{"formula": "Ru(0001) with a (2×2) O adlayer at quarter-monolayer coverage in hcp hollows", "case": "band of the skeletal bend at N bonded to two C and two Ru (mixed with the antisymmetric Ru-N stretch of N bonded to two C and two Ru; the 2nd highest in wavenumber of 3 such; one mode per cell) at the reacting site after the step Ti(NMe2)4 → Ti(NMe2)3* + NMe2*, lateral cell size 1.0 nm²", "xc": "r2SCAN+rVV10", "remark": "the product may have lower forms", "share of the assigned vibration in the band [%]": 28}